Simulation summary

- Zr(C<sub>2</sub>H<sub>4</sub>)I<sub>3</sub>/D0_23-ZrAl<sub>3</sub>(110) (Al-terminated): rev-vdW-DF2 shortest Zr-Al distance (adsorbate Zr, surface Al) 2.86 Å, d<sub>min</sub>(Zr_ads-Zr_surf) 3.04 Å, shortest C-Al distance (adsorbate C, surface Al) 2.04 Å, shortest I-Al distance (adsorbate I, surface Al) 2.77 Å, Zr–C bond length in the adsorbate 2.54 Å, C–C bond length in the adsorbate 1.54 Å